When the reaction AlMe2(OiPr) → C5H12AlO* + H* (by C-H scission; AlMe2(OiPr) = isopropoxodimethylaluminium) on bare Cu(111) (0.88 nm² cell) is calculated with r2SCAN+rVV10, the C–H separation at the saddle point for the bond that breaks is 1.71 Å, the lower bound for the imaginary normal-mode frequency of the first-order saddle point is 602 cm-1 and the zero-point energy correction to the transition-state energy relative to the separated reactants is -0.22 eV.
When InP [F-43m] (in tension along [110], other stresses relaxed) is calculated with r2SCAN, the transverse strain ε_[001] under an applied tensile strain of 15% is -9.4 %, the transverse strain ε_[001] under an applied tensile strain of 17.5% is -11.2 %, the transverse strain ε_[001] under an applied tensile strain of 20% is -13.2 %, the transverse strain ε_[001] under an applied tensile strain of 22.5% is -15.2 %, the transverse strain ε_[001] under an applied tensile strain of 24.1% is -16.8 % and the transverse strain ε_[001] under an applied tensile strain of 25% is -17.9 %.
When the reaction O-H* + SiMe3(NMe2) → O-SiMe3* + HNMe2 (SiMe3(NMe2) = (dimethylamino)trimethylsilane) on amorphous Si₂N₂O surface terminated with 1.7 NH₂, 3.4 OH and 3.4 NH groups per nm² (1.18 nm² cell, gas at 10 Pa) is calculated with transition-state theory on HSE06-D3(BJ)//r2SCAN+rVV10 (remark: not checked against measurements; its edge-sharing tetrahedra may be unusually reactive; one patch of a glass that a learned potential made; the slab has a lower form), the base-10 logarithm of the product desorption rate constant in s⁻¹ at 250 °C is 12.9.
When one HCl molecule in amorphous Si4O5N2 (at one cell's bottleneck, in a ring of 7 Si, 3 N and 4 O atoms, centred 2.23 Å from the nearest atom of the undisturbed glass, closest contact H to O 1.62 Å, at the transition state) is calculated with r2SCAN+rVV10 (remark: a learned potential made the glass; for the intact gas, which may also react with the glass; the top is approximate, as no saddle converged), the overall charge on the molecule by Bader partitioning is -0.03 e, the bond length r of the molecule is 1.322 Å, the maximum host-atom displacement is 0.42 Å and the strain energy E_strain of the host glass is 0.69 eV.
When iodoethane adsorbed on amorphous SiO2 with 4.1 OH per nm² (1.45 nm² cell) is calculated with r2SCAN+rVV10 (remark: one patch of a glass that a learned potential made; the slab has a lower form), the dipole moment change per cell upon adsorption (positive end outward = positive) is -0.29 e Å, the vibrational zero-point term in the adsorption energy is 0.02 eV and the harmonic ΔS of adsorption at 250 °C and 1 bar is -157 J/(mol K).
When the reaction Zr* + 4 F* + 2 CO(g) → Zr vacancy + ZrF4(CO)2(g) at a top Zr atom (originally bonded to 6 F) on β-ZrF₄(100) surface (1.54 nm² cell) is calculated with HSE06-D3(BJ)//r2SCAN+rVV10 (remark: not checked against measurements), the overall energy of reaction per atom etched is 2.57 eV.
We ran r2SCAN on r2SCAN+rVV10 geometries on a free-standing (11-20) film of 3 cation layers cut from hexagonal (P-3m1) La2O3 (indexed on a 3.9 × 3.9 × 6.1 Å cell, bare) (remark: not checked against measurements) and found that its surface energy (mean of both faces) is 1.11 J m⁻², its energy relative to the bulk hexagonal (P-3m1) phase is 951.8 meV per cation and its magnitude of the vacuum-level step across the film is 0.01 eV.
When the intermediate in the aqueous cleavage of the Si-O bond of Si(CH=CH2)(OH)2-OSiH3 (a cluster model of a low-k film or a silane's monolayer) by water (3 further explicit waters, in pure water, associative path; at this point: adduct) is calculated with B3LYP-D4/C-PCM, the Si–O distance to the leaving group is 1.762 Å.
When the gas-phase reaction SnH2(CO) → SnH2 + CO is calculated with a collision-limit estimate on r2SCAN-D4//PBE0-D3(BJ) (remark: not checked against measurements), the log10 of an upper bound on the high-pressure rate constant in s⁻¹ at 200 °C is 8.9, the log10 of an upper bound on the high-pressure rate constant in s⁻¹ at 300 °C is 10.2 and the log10 of an upper bound on the high-pressure rate constant in s⁻¹ at 400 °C is 11.0.
When a 4-atom Ta cluster on monolayer MoS2 (unreacted with the surface) is calculated with rev-vdW-DF2 (remark: the same calculation in r2SCAN+rVV10 missed its lab check; rests on an intact structure that is metastable against reacting with the surface), the energy of the heaped or upright form less the flat-lying form is -1.47 eV.
We ran transition-state theory on HSE06-D3(BJ)//r2SCAN+rVV10 (no better than guessing on published processes) on the initial uptake of GeH4 with no inhibitor on unpassivated Ge(100) with a p(2×2) asymmetric-dimer structure compared to a-SiO₂ with 4.1 OH sites per square nanometer (precursor at 10 Pa) (remark: r2SCAN+rVV10 missed its lab check on sticking probabilities; first steps on ideal surfaces, not a film's selectivity; one patch of a glass that a learned potential made; the reference surface relaxed to a lower form; the slab has a lower form; this approach missed its lab check on selectivity; uptake on bare Ge may be too low) and found that its base-10 logarithm of the relative uptake rate on bare germanium versus SiO₂ at 400 °C is 9.5.
We ran r2SCAN-D4//ωB97X-D3(BJ) on the gas-phase dissociative ionization e⁻ + BF3(OMe2) → BF3 + Me2O⁺ + 2 e⁻ (remark: not checked against measurements) and found that its thermodynamic threshold (T = 0 K) is 10.07 eV.